Simulation summary

PBEsol predicts that HgZn5Se6 (P3m1) has a lowest ω_opt(Γ) (< 0 if imaginary) of 20.43 cm^-1, a direction-averaged lattice contribution to the thermal conductivity at 300 K of 2.339 W/(m K), a lattice thermal conductivity κ⊥ (normal to c) at 300 K of 3.129 W/(m K) and a mean κ_lat of the monoisotopic crystal at T = 300 K of 2.418 W/(m K).
rev-vdW-DF2 predicts that tetragonal Au2ZnGeTe4 (I-42m) has a lowest ω_opt(Γ) (< 0 if imaginary) of -38.39 cm^-1.
PBEsol gives Mg2Si (Fm-3m) a lowest ω_opt(Γ) (< 0 if imaginary) of 260.9 cm^-1, a direction-averaged lattice contribution to the thermal conductivity at 300 K of 10.99 W/(m K) and a mean κ_lat of the monoisotopic crystal at T = 300 K of 11.69 W/(m K). When Mg2Si (Fm-3m) is measured, the thermal conductivity is 7.9 W/(m K) (298 K, lattice part).
HSE06 gives tetragonal Ga2AlBP4 (P-42m) a lowest ω_opt(Γ) (< 0 if imaginary) of 116.2 cm^-1.
SG4 gives tetragonal Bi2GeS (I-42d) (remark: doubtful: it relaxed to a cell whose proportions differ from the given one's by over 8%) a lowest ω_opt(Γ) (< 0 if imaginary) of -84.56 cm^-1.
r²SCAN predicts that cubic YNi4In (F-43m) has a lowest ω_opt(Γ) (< 0 if imaginary) of 119.2 cm^-1.
PBEsol gives hexagonal LiTaTe2 (P63/mmc) a lowest ω_opt(Γ) (< 0 if imaginary) of 31.39 cm^-1.
PET-OMat-S (machine-learned potential) gives tetragonal ScRuCoP2 (I-4m2) a lowest ω_opt(Γ) (< 0 if imaginary) of 123.7 cm^-1.
PET-OMAD-S (machine-learned potential) predicts that tetragonal MgLaNO (P4/mmm) has a lowest ω_opt(Γ) (< 0 if imaginary) of -226.2 cm^-1.
HSE06+D3 predicts that monoclinic TeCl3 (Cm) (at 2 GPa) has a lowest ω_opt(Γ) (< 0 if imaginary) of 43.50 cm^-1.
EAM (force field) gives rhombohedral Ti3Mo2 (R-3m) (+2% biaxial strain in the (0001) plane) a lowest ω_opt(Γ) (< 0 if imaginary) of 162.7 cm^-1.
PBEsol predicts that orthorhombic SrCaPt2Ga (Imm2) has a lowest ω_opt(Γ) (< 0 if imaginary) of 83.32 cm^-1.